DFT results

Task: estimate the r2SCAN meta-GGA result for SrReO₄F in C2/m.
Answer: energy above the convex hull 81 meV atom⁻¹, cohesive energy Ec 5.63 eV atom⁻¹, crystallographic density Dx 4.31 g/cc and formation energy per atom including spin-orbit coupling -2.540 eV atom⁻¹